Computed values

CdAsP (I212121); r2SCAN with spin–orbit coupling (remark: The undoped crystal's own electrons and holes change the coefficient by 10 μV/K or more up to 10¹⁸ per cm³ at 900 K, and the second set's often at heavier doping and lower temperature too. Those values hang on the gap, and on giving electrons and holes the same relaxation time. r2SCAN usually makes a gap too narrow. HSE06 gives these bands a gap of 1.16 eV); undoped carriers of each sign (600 K) 1.3e+16 per cm³; undoped carriers of each sign (900 K) 3.8e+17 per cm³
Cu3PS4 (I-42m); r2SCAN with spin–orbit coupling (remark: The undoped crystal's own electrons and holes change the coefficient by 10 μV/K or more up to 10¹⁸ per cm³ at 900 K, and the second set's often at heavier doping and lower temperature too. Those values hang on the gap, and on giving electrons and holes the same relaxation time. r2SCAN usually makes a gap too narrow. HSE06 gives these bands a gap of 2.11 eV); undoped carriers of each sign (600 K) 1.2e+15 per cm³; undoped carriers of each sign (900 K) 1.6e+17 per cm³